Simulation summary

compound & case & functional & remark & result \\
\hline
reaction Cu(iPr-amd)* + O* → Cu* + CH3CH(CH3)NC(CH3)(O)NCH(CH3)CH3* on Cu(111) & iPr-amd: N,N'-diisopropylacetamidinate & harmonic transition-state theory on r2SCAN+rVV10//rev-vdW-DF2 & the same calculation in rev-vdW-DF2 missed its lab check on barriers & log10 k$_{fwd}$ (s⁻¹ per site, unit coverages) at 200 °C -5.8; log10 k$_{fwd}$ (s⁻¹ per site, unit coverages) at 300 °C -2.7; log10 k$_{fwd}$ (s⁻¹ per site, unit coverages) at 400 °C -0.5; log10 of the reverse rate coefficient in s⁻¹ per surface site at 300 °C, for unit coverages of the reacting species 11.8 \\
step in which adsorbed CCCHO and adsorbed O react to give adsorbed CCCO and adsorbed OH on Rh(211) & - & harmonic transition-state theory on RPBE//rev-vdW-DF2 & - & log10 k$_{fwd}$ (s⁻¹ per site, unit coverages) at 200 °C 0.4; log10 k$_{fwd}$ (s⁻¹ per site, unit coverages) at 300 °C 2.6; log10 k$_{fwd}$ (s⁻¹ per site, unit coverages) at 400 °C 4.1; log10 of the reverse rate coefficient in s⁻¹ per surface site at 300 °C, for unit coverages of the reacting species -5.0 \\
Mo(acac)3* decomposition to Mo(acac)2* and acac* over Mo(110) & acac: acetylacetonate & harmonic transition-state theory on optB88-vdW//rev-vdW-DF2 & the same calculation in rev-vdW-DF2 missed its lab check on barriers; the barrier may be too low, as DFT didn't follow the whole path; an earlier saddle may be higher & log₁₀ of the forward rate constant k$_f$ (s⁻¹) at 200 °C 3.1; log₁₀ of the forward rate constant k$_f$ (s⁻¹) at 300 °C 4.8; log₁₀ of the forward rate constant k$_f$ (s⁻¹) at 400 °C 6.1; log10 of the reverse rate coefficient in s⁻¹ per surface site at 300 °C, for unit coverages of the reacting species -4.1; log10 of the reaction probability per incident gas molecule at 300 °C 0.0 \\
Al(C$_2$H$_5$)$_3$F(ads) → Al(C$_2$H$_5$)$_2$F(ads) + C$_2$H$_5$(ads) on Al$_3$Ti(110) with Al termination & - & harmonic transition-state theory on r2SCAN+rVV10//rev-vdW-DF2 & the same calculation in rev-vdW-DF2 missed its lab check on barriers & log₁₀ of the forward rate constant k$_f$ (s⁻¹) at 200 °C 7.5; log₁₀ of the forward rate constant k$_f$ (s⁻¹) at 300 °C 8.3; log₁₀ of the forward rate constant k$_f$ (s⁻¹) at 400 °C 8.8; log10 of the reverse rate coefficient in s⁻¹ per surface site at 300 °C, for unit coverages of the reacting species 6.3 \\